Ti₃Ni₂Pt₂Bi₄ (C2) | SevenNet-0+D3(BJ) (machine-learned potential) | bulk modulus B: 102 GPa
Ti2Mo6Al (C2/m) | MACE-MPA-0 (machine-learned potential) | bulk modulus B: 224 GPa
Zr₃MoAl₂N₂ (P3m1) | PET-OMat-S (machine-learned potential) | bulk modulus B: 138 GPa
Nb₈Fe (Fmmm) | GGA-PBEsol | bulk modulus B: 192 GPa
wurtzite GaN | r²SCAN | bulk modulus B: 195 GPa; vs experiment: bulk modulus 207 GPa (wurtzite, single crystal, X-ray diffraction)
ordered Mo₁.₅W₀.₅CrPdN (Fmmm) | MACE-MPA-0 (machine-learned potential) | bulk modulus B: 255 GPa
TiAuZnGa (P-1) | PET-OMAD-S (machine-learned potential) | bulk modulus B: 123 GPa
Ti₄SiBi₂ (I4/mcm) | GGA-PBEsol | bulk modulus B: 94 GPa
SrMgAg (P4/nmm) | PET-OMat-S (machine-learned potential) | bulk modulus B: 27 GPa
FeCoNi2 (P-3m1) | GGA-PBEsol | bulk modulus B: 216 GPa
Ag₂InGaGeO₆ (C2) | MACE-MPA-0 (machine-learned potential) | bulk modulus B: 95 GPa
Zr₂TaRh (P4/mmm) | PET-OMAD-S (machine-learned potential) | bulk modulus B: 142 GPa